Computed values

Calculations on the (010) surface of MgCdTe2 (space group Cm) (9.2 Å film) with r2SCAN yield a VBM depth below vacuum of 5.87 eV.
Calculations on a neutral Zr-on-Hf antisite (site 2 of 4) in a sheet of Hf4ZrSe8Te2 (30-atom cell) with MS1 (remark: doubtful: the cell may not be fully relaxed) yield a VBM depth below vacuum of 5.07 eV.
Calculations on a (100)-oriented Mg$_{2}$C$_{3}$ surface (space group No. 12) (18.6 Å film) with N12-SX yield a VBM depth below vacuum of 4.22 eV.
Calculations on the (010) surface of Ga3AlN2As2 (space group Cm) (5.3 Å film) with PBEsol yield a VBM depth below vacuum of 5.06 eV.
With HSE06, we obtain for the (0001) surface of BiF3 (space group P-3c1) (3.6 Å film) a VBM depth below vacuum of 9.17 eV.
Calculations on the (110) surface of B2CS (space group I-42d) (8.8 Å film) with HSEsol yield a VBM depth below vacuum of 5.55 eV.
Calculations on a (11-20)-oriented NaLiZnTe$_{2}$ surface (space group No. 156) (13.3 Å film) with MS-B86bl yield a VBM depth below vacuum of 4.85 eV.
With SCAN, we obtain for a (100)-oriented Cd$_{3}$STe$_{2}$ surface (space group No. 44) (11.1 Å film) a VBM depth below vacuum of 5.67 eV.
Calculations on a (001)-oriented AgSbS$_{2}$ surface (space group No. 13) (10.8 Å film) with mTASK yield a VBM depth below vacuum of 5.33 eV.
With optB88-vdW, we obtain for a (001)-oriented ordered Sc$_{0.5}$Al$_{0.5}$N surface (space group No. 129) (8.4 Å film) a VBM depth below vacuum of 3.42 eV.
Calculations on a 2D sheet of SnTe (space group No. 62) (1 layer) with rVV10 yield a VBM depth below vacuum of 4.36 eV.
With r2SCAN+D4, we obtain for a (100)-oriented FrCuO surface (space group No. 63) (6.1 Å film) a VBM depth below vacuum of 1.82 eV.